Calculations on intermetallic NbCo5 in Cmmm (NSP calculation) with DFT (PBEsol) yield a D(E) averaged from about 0.4 eV below to about 0.4 eV above E_F of 1.610 states/eV per atom and a relative energy (reference: run with ferromagnetic initial moments) of 39.23 meV per Co atom.
With DFT-LDA, we obtain for copper germanium telluride in Imm2 a V/N of 26.2 A^3/atom.
With rev-vdW-DF2, we obtain for Ga3B5N6As2 in Pmm2 (on the lattice of Al3B5N6As2) an avg. NN distance r_NN of 1.616 angstrom and an average distance from the Ga site to its first coordination shell of 1.785 angstrom.
Calculations on intermetallic TiPt2Al4 in R-3m with PBEsol+DMFT yield a maximum long-time d-shell magnetic moment in the paramagnetic phase of 0.604 μB, a maximum equal-time d-shell moment of 1.748 μB and a mass enhancement m*/m of 1.369.
With GW (G₀W₀@HSE06), we obtain for Bi2Si3O9 in P63/m (at a pressure of 8 GPa) a calculated lowest direct bandgap of 5.952 eV.
Calculations on ordered In0.5Ga1.5NAs in P3m1 with PET-OMAD-S (machine-learned potential) yield a C44 of 34.67 GPa, a Hill-averaged Poisson ratio of 0.317, a polycrystalline longitudinal elastic wave velocity v_l of 4.940 km s⁻¹, a transverse acoustic velocity v_T in polycrystalline form of 2.560 km s⁻¹ and a θ_D from the mean sound velocity of 326.9 K.
With HISS, we obtain for SrMnGe in P4/nmm a calculated bandgap energy of 0.00 eV.
Calculations on Au2AsPSe8 in P-4 with MACE-MPA-0 (machine-learned potential) (remark: doubtful: it relaxed to a cell whose proportions differ from the given one's by over 8%) yield a ΔH_f of 0.04 eV per atom.